First-principles data

Ag4Bi2Sb2TeSe7 in P2/m, far pair | r2SCAN meta-GGA | closest separation of the Te atom pair 5.586 Å